Q: What does GGA-PBEsol give for antipolar Pbca-HfO2 with 6.25% of the host cations replaced by magnesium and 3.12% of the oxygen sites left vacant to compensate (epitaxially strained to the (111) plane of the polar phase at -2% biaxial strain, in its own lowest-energy orientation, single Hf30Mg2O62 SQS) (remark: not checked against measurements)?
A: The computed bandgap energy (counting any defect levels) is 4.0 eV.